With PET-OMat-S (machine-learned potential), we obtain for Mg3P2O8 (space group Cmce) an isotropic shear modulus μ (Hill approximation) of 78.47 GPa, a Young's modulus (Voigt–Reuss–Hill average) of 194.4 GPa, a Poisson's ratio (Voigt–Reuss–Hill average) of 0.239, a longitudinal acoustic velocity (polycrystalline average) of 8.333 km/s, a transverse wave speed c_T in a polycrystalline solid of 4.881 km/s and a Debye temperature from elastic constants of 743.1 K.